According to GGA-PBEsol, Ag2Mg3Li3 [#38] ((001) biaxial strain, ε = +2%) has a distance from magnesium to the furthest atom in its first coordination sphere of 3.091 Å and an out-of-plane strain ε⊥ for the (001) orientation of -1.378 %.